DFT results

With MACE-MPA-0 (machine-learned potential), we obtain for Li2BaSiO4 [I-42m] an isotropic shear modulus μ (Hill approximation) of 38.11 GPa, a Young's modulus (Voigt–Reuss–Hill average) of 98.71 GPa, a C11 of 136.5 GPa, a C12 of 67.42 GPa, a C13 of 51.56 GPa and a C33 of 115.1 GPa.

Calculations on C₆H₄S₄ [P2₁/c, No. 14] with DFT-LDA yield a calculated direct gap E_g,dir of 1.230 eV.

With r2SCAN+D3(BJ), we obtain for Sn₂TaZrSe₈ [P2/m, No. 10] a calculated band-gap energy of 0.00 eV.

With PET-OMat-S (machine-learned potential), we obtain for ordered Cu₃Sn₀.₅Ge₀.₅ [P4/mmm, No. 123] a bulk modulus B_0 of 113 GPa.

Calculations on CaCo2O3 [Cmmm] with GGA-PBEsol yield a magnetic moment of 0.49 μ_B/atom.

Calculations on Ta5W3 [P4/mmm] with r²SCAN yield a D(E) averaged from about 0.2 eV below to about 0.2 eV above E_F of 0.898 states/eV per atom.

Calculations on Pt₂Si₃ [P6₃/mmc, No. 194] with TASK yield a D(E) averaged from about 0.2 eV below to about 0.2 eV above E_F of 0.217 states/eV per atom.

With MACE-MPA-0 (machine-learned potential), we obtain for ordered AlAs₀.₈₇₅Sb₀.₁₂₅ [I4̄2m, No. 121] a bulk modulus B_0 of 78 GPa.

With HSE, we obtain for Y2W [I4/mmm] (at 8 GPa) a lowest zone-center optical phonon frequency (negative if imaginary) of 124.5 1/cm.

Calculations on Ag4CuAuNb2Te8 [I-4m2] (at 3 GPa) with optB88-vdW yield a calculated band-gap energy of 0.96 eV.

With r²SCAN, we obtain for ordered Sc₃Hf₀.₅Zr₀.₅O [Cm, No. 8] a D(E) averaged from about 0.2 eV below to about 0.2 eV above E_F of 1.062 states/eV per atom, an isotropic shear modulus μ (Hill approximation) of 48.70 GPa, a Young's modulus (Voigt–Reuss–Hill average) of 123.9 GPa, a ν_H of 0.272, a longitudinal wave speed c_L in a polycrystal of 5.587 km s⁻¹ and a transverse elastic wave velocity in the polycrystal of 3.126 km s⁻¹.

With r²SCAN, we obtain for ordered Ga₀.₈In₀.₂As₀.₄Sb₀.₆ [Imm2, No. 44] a mass density of 5.489 g/cm^3, an average nearest-neighbor distance of 2.546 Å, a cell parameter a of 4.262 Å, a lattice parameter b of 21.36 Å, a c of 6.039 Å and a ⟨d⟩ from the In site to its 4 NNs of 2.716 Å.

With SOGGA11, we obtain for YHfTaO6 [P-31c] an average volume per atom of 13.7 Å3/atom.

With HSE06+D3, we obtain for AgCN [R3m] (+1% biaxial strain in the (11-20) plane) a calculated direct gap E_g,dir of 5.304 eV, a hole conductivity effective mass (directional harmonic mean) of 1.561 mₑ, an E_strained − E_unstrained of 1.995 meV per atom and an average of the two in-plane principal stresses (tension taken as positive) of 1.694 GPa.

With rVV10, we obtain for C₆N₆O₃ [P2₁/c, No. 14] (pressurized to 2 GPa) (remark: without LO-TO splitting) an ω_max(Γ) of 2259 1/cm.

Calculations on IrHfSr₂O₆ [C2/m, No. 12] with GGA-PBEsol (remark: without LO-TO splitting) yield an ω_max(Γ) of 822 1/cm.